First-principles data

Crystal  Symmetry  System  Theory  Mean relative phonon linewidth at 600 K (BTE, r2SCAN+U) [%]
CaCr₃P₄O₁₄  #14  -  Boltzmann equation in r2SCAN+U  17.44
spinel nickel germanate  -  temperature: 600  Boltzmann equation in r2SCAN+U  2.20